compound & space group & functional & result \\
\hline
rock-salt LuBi & - & r²SCAN+rVV10 & signed spin polarisation of the current (majority +, minority −) 0.00 %; rms Fermi velocity 7.45 10⁵ m/s; minimum plasma frequency over all directions 2.37 eV; ρ$_{0λ}$ 66.9 10⁻¹⁶ Ω m²; resistivity–mean free path product along the most favorable axis 66.9 10⁻¹⁶ Ω m²; ρ × λ (worst-case axis) 66.9 10⁻¹⁶ Ω m² \\
trigonal KMoO$_2$F & P3$_1$21 & r²SCAN+rVV10 & signed spin polarisation of the current (majority +, minority −) 98 %; rms Fermi velocity 3.00 10⁵ m/s; minimum plasma frequency over all directions 1.20 eV; ρ$_{0λ}$ 88.8 10⁻¹⁶ Ω m²; resistivity–mean free path product along the most favorable axis 83.2 10⁻¹⁶ Ω m²; ρ × λ (worst-case axis) 102.8 10⁻¹⁶ Ω m² \\
orthorhombic AcTe$_2$S & Cmcm & r²SCAN+rVV10 & signed spin polarisation of the current (majority +, minority −) 0.00 %; rms Fermi velocity 16.89 10⁵ m/s; minimum plasma frequency over all directions 0.19 eV; ρ$_{0λ}$ 20.4 10⁻¹⁶ Ω m²; resistivity–mean free path product along the most favorable axis 13.5 10⁻¹⁶ Ω m²; ω$_p$,a 7.83 eV \\
tetragonal Zr$_4$O$_5$N & P$\bar{4}$2m & DFT (r2SCAN) & signed spin polarisation of the current (majority +, minority −) 0.00 %; minimum plasma frequency over all directions 1.85 eV; ω$_p$ (maximum over directions) 3.39 eV; ρ$_{0λ}$ 23.5 10⁻¹⁶ Ω m²; resistivity–mean free path product along the most favorable axis 18.4 10⁻¹⁶ Ω m²; ρ × λ (worst-case axis) 52.9 10⁻¹⁶ Ω m² \\
Ge2AsS2 & C2/m & DFT (r2SCAN) & signed spin polarisation of the current (majority +, minority −) 0.00 %; minimum plasma frequency over all directions 1.53 eV; ω$_p$ (maximum over directions) 3.68 eV; ρ$_{0λ}$ 32.9 10⁻¹⁶ Ω m²; resistivity–mean free path product along the most favorable axis 21.3 10⁻¹⁶ Ω m²; ρ × λ (worst-case axis) 83.2 10⁻¹⁶ Ω m² \\
hexagonal NdPdSn & P$\bar{6}$2m & DFT (r2SCAN) & signed spin polarisation of the current (majority +, minority −) 0.00 %; minimum plasma frequency over all directions 2.17 eV; ω$_p$ (maximum over directions) 3.09 eV; ρ$_{0λ}$ 32.9 10⁻¹⁶ Ω m²; resistivity–mean free path product along the most favorable axis 21.3 10⁻¹⁶ Ω m²; ρ × λ (worst-case axis) 45.4 10⁻¹⁶ Ω m² \\
hexagonal ScTaB$_4$ & P6/mmm & DFT (r2SCAN) & signed spin polarisation of the current (majority +, minority −) 0.00 %; minimum plasma frequency over all directions 3.76 eV; ω$_p$ (maximum over directions) 4.92 eV; ρ$_{0λ}$ 19.0 10⁻¹⁶ Ω m²; resistivity–mean free path product along the most favorable axis 16.1 10⁻¹⁶ Ω m²; ρ × λ (worst-case axis) 29.7 10⁻¹⁶ Ω m² \\
LiBa3Ca4 & R-3m & DFT (r2SCAN) & signed spin polarisation of the current (majority +, minority −) 0.00 %; minimum plasma frequency over all directions 1.73 eV; ω$_p$ (maximum over directions) 1.97 eV; ρ$_{0λ}$ 36.4 10⁻¹⁶ Ω m²; resistivity–mean free path product along the most favorable axis 31.5 10⁻¹⁶ Ω m²; ρ × λ (worst-case axis) 39.5 10⁻¹⁶ Ω m² \\